First-principles data

1. barium beryllium zirconium chloride (Ba3BeZr6Cl18) [R-3c, #167]: r²SCAN+rVV10 electrons per atom (filled shells, Ba 5p) 6.0, band centre from the valence band top (filled shells, Ba 5p) -13.98 eV, electrons per atom (filled shells, Zr 4d) 2.8, band centre from the valence band top (filled shells, Zr 4d) -2.53 eV, electrons per atom (filled shells, Cl 3p) 5.5, band centre from the valence band top (filled shells, Cl 3p) -4.69 eV
2. Y12ZrIn3 [P4/mmm]: r²SCAN electrons per atom (filled shells, Y 4d) 2.1, band centre from the Fermi level (filled shells, Y 4d) -1.11 eV, electrons per atom (filled shells, Zr 4d) 3.0, band centre from the Fermi level (filled shells, Zr 4d) -0.80 eV, electrons per atom (filled shells, In 5s) 1.2, band centre from the Fermi level (filled shells, In 5s) -5.63 eV
3. Hf-Nb-In compound Hf3NbIn2 [Cmmm, #65]: r²SCAN electrons per atom (filled shells, In 5p) 2.4, band centre from the Fermi level (filled shells, In 5p) -2.47 eV
4. Pd-Au-In compound Pd6Au5In [Cmmm, #65]: r²SCAN electrons per atom (filled shells, In 5p) 2.0, band centre from the Fermi level (filled shells, In 5p) -3.90 eV
5. C18H20CuN2O10S2 [P-1, #2]: r²SCAN+rVV10 electrons per atom (filled shells, C 2p) 2.5, band centre from the valence band top (filled shells, C 2p) -5.53 eV, electrons per atom (filled shells, O 2p) 4.7, band centre from the valence band top (filled shells, O 2p) -3.85 eV, electrons per atom (filled shells, S 3p) 2.7, band centre from the valence band top (filled shells, S 3p) -4.77 eV
6. Y-Mg-Pd compound YMgPd2 [P4/mmm, #123]: r²SCAN electrons per atom (filled shells, Y 4d) 2.1, band centre from the Fermi level (filled shells, Y 4d) -2.51 eV, electrons per atom (filled shells, Pd 4d) 9.5, band centre from the Fermi level (filled shells, Pd 4d) -3.29 eV
7. La-Mg-In-Bi compound LaMgInBi3 [P21/m, #11]: r²SCAN+rVV10 electrons per atom (filled shells, Bi 6s) 1.7, band centre from the Fermi level (filled shells, Bi 6s) -11.21 eV, electrons per atom (filled shells, Bi 6p) 3.7, band centre from the Fermi level (filled shells, Bi 6p) -2.72 eV
8. rubidium strontium fluoride (Rb2SrF4) [Pbca, #61]: r²SCAN electrons per atom (filled shells, Rb 4p) 6.0, band centre from the valence band top (filled shells, Rb 4p) -7.22 eV, electrons per atom (filled shells, F 2p) 5.8, band centre from the valence band top (filled shells, F 2p) -0.55 eV
9. Sc-Pd-Zn-Al compound Sc4PdZn2Al [R-3m, #166]: r²SCAN electrons per atom (filled shells, Sc 3d) 2.0, band centre from the Fermi level (filled shells, Sc 3d) -1.82 eV, electrons per atom (filled shells, Pd 4d) 9.3, band centre from the Fermi level (filled shells, Pd 4d) -3.68 eV, electrons per atom (filled shells, Zn 3d) 9.9, band centre from the Fermi level (filled shells, Zn 3d) -7.36 eV
10. BaSr2Ga2Si2 [Immm]: r²SCAN electrons per atom (filled shells, Ba 5p) 6.0, band centre from the Fermi level (filled shells, Ba 5p) -13.47 eV, electrons per atom (filled shells, Ga 4s) 1.2, band centre from the Fermi level (filled shells, Ga 4s) -6.64 eV, electrons per atom (filled shells, Ga 4p) 2.6, band centre from the Fermi level (filled shells, Ga 4p) -2.63 eV
11. K1 O6 Te2 [C2/m, #12]: r²SCAN electrons per atom (filled shells, K 3p) 6.0, band centre from the valence band top (filled shells, K 3p) -11.78 eV, electrons per atom (filled shells, Te 5s) 0.9, band centre from the valence band top (filled shells, Te 5s) -9.82 eV, electrons per atom (filled shells, Te 5p) 1.4, band centre from the valence band top (filled shells, Te 5p) -6.03 eV
12. As1 Ba1 O1 Sn1 [P63mc, #186]: r²SCAN+rVV10 electrons per atom (filled shells, As 4s) 1.7, band centre from the Fermi level (filled shells, As 4s) -11.04 eV, electrons per atom (filled shells, As 4p) 3.9, band centre from the Fermi level (filled shells, As 4p) -3.15 eV, electrons per atom (filled shells, O 2p) 5.1, band centre from the Fermi level (filled shells, O 2p) -3.86 eV
13. Y2Al [I4/mmm]: r²SCAN electrons per atom (filled shells, Y 4d) 2.1, band centre from the Fermi level (filled shells, Y 4d) -1.24 eV, electrons per atom (filled shells, Al 3p) 2.3, band centre from the Fermi level (filled shells, Al 3p) -1.87 eV
14. NbPd14Sb [P4/mmm]: r²SCAN electrons per atom (filled shells, Sb 5p) 3.1, band centre from the Fermi level (filled shells, Sb 5p) -5.03 eV
15. calcium gold nitride (Ca8Au2N3) [C2/m, #12]: r²SCAN electrons per atom (filled shells, Au 5d) 9.9, band centre from the Fermi level (filled shells, Au 5d) -4.76 eV, electrons per atom (filled shells, N 2p) 4.9, band centre from the Fermi level (filled shells, N 2p) -2.30 eV
16. cesium lithium bismuth fluoride (Cs2LiBiF6) [Fm-3m, #225]: r²SCAN electrons per atom (filled shells, Cs 5p) 5.9, band centre from the valence band top (filled shells, Cs 5p) -5.79 eV, electrons per atom (filled shells, Bi 6s) 1.8, band centre from the valence band top (filled shells, Bi 6s) -7.36 eV, electrons per atom (filled shells, Bi 6p) 1.0, band centre from the valence band top (filled shells, Bi 6p) -3.96 eV
17. Br1 In1 O3 Sr2 [P4/nmm, #129]: r²SCAN+rVV10 electrons per atom (filled shells, In 5s) 0.6, band centre from the valence band top (filled shells, In 5s) -5.20 eV, electrons per atom (filled shells, In 5p) 0.8, band centre from the valence band top (filled shells, In 5p) -3.06 eV, electrons per atom (filled shells, O 2p) 5.2, band centre from the valence band top (filled shells, O 2p) -1.74 eV
18. AgInMoO5 [C2/c]: r²SCAN electrons per atom (filled shells, Mo 4d) 3.4, band centre from the valence band top (filled shells, Mo 4d) -5.35 eV, electrons per atom (filled shells, O 2p) 4.8, band centre from the valence band top (filled shells, O 2p) -3.36 eV
19. C7H6N2O8 [C2, #5]: r²SCAN+rVV10 electrons per atom (filled shells, N 2p) 1.8, band centre from the valence band top (filled shells, N 2p) -7.66 eV
20. barium palladium niobium oxide (Ba4Pd3NbO12) [R-3m, #166]: r²SCAN electrons per atom (filled shells, O 2p) 5.0, band centre from the Fermi level (filled shells, O 2p) -4.00 eV
21. potassium thallium lanthanum iodide (K2TlLaI6) [R3, #146]: r²SCAN+rVV10 electrons per atom (filled shells, K 3p) 6.0, band centre from the valence band top (filled shells, K 3p) -12.82 eV, electrons per atom (filled shells, Tl 6s) 2.0, band centre from the valence band top (filled shells, Tl 6s) -3.71 eV, electrons per atom (filled shells, Tl 6p) 0.9, electrons per atom (filled shells, La 5d) 1.7
22. Y-Ir-Pt-Ga compound Y2IrPtGa4 [Amm2, #38]: r²SCAN electrons per atom (filled shells, Y 4d) 2.0, band centre from the Fermi level (filled shells, Y 4d) -2.69 eV, electrons per atom (filled shells, Ir 5d) 8.0, band centre from the Fermi level (filled shells, Ir 5d) -2.60 eV, electrons per atom (filled shells, Pt 5d) 8.9, band centre from the Fermi level (filled shells, Pt 5d) -3.73 eV
23. PmTbIn2Te4 [P2/m]: r²SCAN+rVV10 electrons per atom (filled shells, Pm 5d) 2.0, electrons per atom (filled shells, Tb 5d) 1.9, electrons per atom (filled shells, In 5s) 1.9, band centre from the Fermi level (filled shells, In 5s) -4.32 eV, electrons per atom (filled shells, In 5p) 1.1, electrons per atom (filled shells, Te 5s) 1.7
24. Ca4InBi [P4/mmm]: r²SCAN electrons per atom (filled shells, In 5s) 1.6, band centre from the Fermi level (filled shells, In 5s) -5.14 eV, electrons per atom (filled shells, In 5p) 4.2, band centre from the Fermi level (filled shells, In 5p) -0.76 eV, electrons per atom (filled shells, Bi 6s) 1.8, band centre from the Fermi level (filled shells, Bi 6s) -10.97 eV